With r2SCAN+rVV10, we obtain for bis(tert-butylimido)bis(dimethylamido)molybdenum adsorbed on a full inhibitor layer of acetylacetone (enol) (bound by Hacac → C5H7O2* + ½ H2; 3.4 per nm²), less one molecule per cell, on bare TiN(100) slab (1.78 nm² cell) a closest H···Ti contact, H of the molecule to Ti of the surface of 2.97 Å, a precursor Mo height above the top non-hydrogen atom of the undisturbed layer of 2.1 Å and a sum of the Bader net atomic charges over the adsorbed molecule of 0.01 e.